Formula  Space group  Case  Functional  Result
FeAl2O4  I41/amd, No. 141  Ag_Fe center, site fraction 1/4  PBEsol  lattice constant a 5.780 angstrom; unit-cell parameter c 8.223 angstrom; mean distance between the dopant and its 4 nearest neighbours 2.124 angstrom; relative change in volume per atom 2.317 %
In2GaSb3  Cm, No. 8  -  r2SCAN  lattice constant a 7.852 angstrom; lattice constant b 13.61 angstrom; unit-cell parameter c 4.527 angstrom
In4P2AsSb  P1, No. 1  Te_Sb center, site fraction 1/4  PBEsol  lattice constant a 4.330 angstrom; lattice constant b 7.453 angstrom; unit-cell parameter c 7.478 angstrom; mean distance between the dopant and its 4 nearest neighbours 2.879 angstrom; relative change in volume per atom 0.907 %
Mg4STe3  P3m1  Se substituting for Te (site 3 of 3), 1 in 12  PBE  lattice constant a 4.446 angstrom; unit-cell parameter c 14.43 angstrom; mean distance between the dopant and its 4 nearest neighbours 2.617 angstrom; relative change in volume per atom -1.598 %